DFT results

Task: estimate the PBE0-D3(BJ) result for the gas-phase reaction Co(acac)(C2H4)2 + H2 → CoH(C2H4)2 + Hacac (acac: acetylacetonato) (remark: not checked against measurements; the saddle lies below the separated products; a ground state's spin is unsure; oxidative addition wasn't searched).
Answer: one-step enthalpic barrier at 298 K, measured from the isolated reactants 103.4 kJ/mol and S(TS) − ΣS(separated reactants) at 298 K and 1 bar, one step -103 J/(mol K)